{"compound": "C6H6BClO2", "space_group": "P2_1/c, no. 14", "method": "r2SCAN+rVV10", "electrons per atom (filled shells, C 2p)": 2.8, "band centre from the valence band top (filled shells, C 2p) [eV]": -4.05, "electrons per atom (filled shells, H 1s)": 0.6, "band centre from the valence band top (filled shells, H 1s) [eV]": -5.78, "electrons per atom (filled shells, B 2p)": 1.3, "band centre from the valence band top (filled shells, B 2p) [eV]": -5.03}
{"compound": "Ca2AgIn8", "space_group": "P4/mmm", "method": "r2SCAN", "interband ε2 (3 eV)": 6.8, "interband ε2 (5 eV)": 3.9}
{"compound": "BaLaMgNbO6", "space_group": "F-43m", "method": "r2SCAN", "density [g/cm³]": 6.24}
{"compound": "Cu2VO5", "space_group": "Pnnm, no. 58", "method": "HSE06", "calculated band gap [eV]": 1.57}